DFT results

- monolayer α-In2Se3 (octahedral In down) on Pt(110): r2SCAN+rVV10 with HSE06 band edges (remark: this method failed a lab check: a barrier's change between two contacts, against spectra) Φ_Bn -0.301 eV, Φ_Bp 1.839 eV
- fcc Al (110) on a tetragonal AgTcO4 (112) substrate: r2SCAN+rVV10 minimum atom–atom distance between film and substrate 1.74 Å, interfacial dipole energy -1.40 eV